First-principles data

RPBE-D3//r²SCAN+rVV10 run on HfCl4 on the bare p(2×2)-reconstructed Si(100) surface with buckled dimers, coverage 0.85 per nm², reacted: split into HfCl2 (on Si) and 2 × Cl (on Si), 2 Hf-Cl bonds opened (remark: the same calculation in r2SCAN+rVV10 missed its lab check; other products may be lower) finished: E_ads for reactive adsorption from the gas phase (negative if exothermic) = -2.01 eV
RPBE-D3//r²SCAN+rVV10 run on ClF3 adsorbed on amorphous Si3N4 with 4.3 NH2 and 4.3 NH per nm², coverage 0.86 per nm², reacted: split into FCl (unbound) and 2 × F (on Si), 2 Cl-F bonds opened (remark: not checked against measurements; one small patch, and a learned potential made the glass; the surface is metastable, as it has a lower form; other products may be lower) finished: E_ads for reactive adsorption from the gas phase (negative if exothermic) = -4.10 eV
RPBE-D3//r²SCAN+rVV10 run on 2,2,6,6-tetramethyl-3,5-heptanedione (enol) adsorbed on hydroxylated monoclinic HfO2(-111), with 2.3 terminal OH and 2.3 bridging OH per nm², coverage 0.57 per nm², reacted: split into C11H19O2 (on Hf) and H (on O), 1 O-H bond opened (remark: not checked against measurements; other products may be lower) finished: E_ads for reactive adsorption from the gas phase (negative if exothermic) = -1.52 eV
ωB97M-V//r²SCAN+rVV10 run on HF precursor or reactant on an unpassivated monoclinic ZrO2(-111) surface, coverage 0.75 per nm², reacted: split into F (on Zr) and H (on O), 1 F-H bond opened (remark: not checked against measurements; other products may be lower) finished: E_ads for reactive adsorption from the gas phase (negative if exothermic) = -2.14 eV
rev-vdW-DF2//r²SCAN+rVV10 run on ClF3 adsorption on Ge(100)-2×1 with a single Cl on each atom of every dimer, coverage 0.78 per nm², reacted: split into Cl (on Ge) and 3 × F (on Ge), 3 Cl-F bonds opened (remark: not checked against measurements; other products may be lower) finished: E_ads for reactive adsorption from the gas phase (negative if exothermic) = -7.02 eV
rev-vdW-DF2 run on SiCl4 adsorbed on bare Re(0001), coverage 0.95 per nm², reacted: split into SiCl3 (on Re) and Cl (on Re), 1 Si-Cl bond opened (remark: the same calculation in r2SCAN+rVV10 missed its lab check; other products may be lower) finished: E_ads for reactive adsorption from the gas phase (negative if exothermic) = -2.76 eV
RPBE-D3//r²SCAN+rVV10 run on acetone adsorbed on amorphous SiO2 with 4.1 F per nm², coverage 0.69 per nm², reacted: its O on 1 Si, 1 of its C on 1 O, inserted into a surface bond, and in the surface 1 Si-O bond opened (remark: not checked against measurements; one small patch, and a learned potential made the glass; the surface is metastable, as it has a lower form; other products may be lower) finished: E_ads for reactive adsorption from the gas phase (negative if exothermic) = -0.61 eV
HSE06-D3//r²SCAN+rVV10 run on NH3 adsorbed on zinc-blende ZnS(110), with one H2S for each top Zn, a third of them split into SH and H, coverage 0.82 per nm², reacted: NH4 (with H from the surface, unbound) (remark: not checked against measurements; the surface is metastable, as it has a lower form; other products may be lower) finished: E_ads for reactive adsorption from the gas phase (negative if exothermic) = -0.97 eV